Simulation summary

compound  symmetry  theory  average electron effective mass [m_e]
orthorhombic SrSnO3  Pnma  HSE06 with spin-orbit coupling where it matters, over all directions  0.34